An O atom (bonded to 3 Ga; 2.51 Å from the defect) at an O vacancy with one H 3.6 Å away (charge -1; as H on metal; the missing O was bonded to 1 In and 2 Ga; the metals nearest to the vacant site are In at 1.5 Å, Ga at 1.7 Å, In at 2.5 Å, Ga at 3.0 Å and Ga at 3.3 Å) in amorphous In-Ga oxide (In:Ga = 1:2) was studied in r²SCAN (remark: not checked against measurements; a learned potential made the glass; metals trap two of the electrons, and in HSE06 such forms are almost never as stable as charge +1; without the cell's charged background, about 0.2 eV higher per unit of positive charge; with the core hole its sign may differ), where its O 1s binding energy shift in the initial-state approximation, relative to the O mean in the pristine film equals -0.38 eV and its initial-state O 1s core-level binding energy shift relative to the same atom in the defect-free structure equals 0.23 eV.